Formula & Case & Functional & Remark & d$_{min}$(Ga–O) [Å] & Longest Ga–O bond length [Å] & Ga(surface)-Cl(adsorbate) bond distance [Å] \\
\hline
bare β-Ga2O3(010) & surface Ga atom (bonded to 3 O, and to Cl of the adsorbate; 0.2 Å below the adsorbate-free surface's top heavy atom) beside reacted AlMe2Cl (split into CH3AlCl (on Ga and O) and CH3 (on Ga)), coverage 0.73 per nm² & r2SCAN+rVV10 & the surface is metastable, as it has a lower form; other products may be lower & 1.75 & 1.87 & 2.36 \\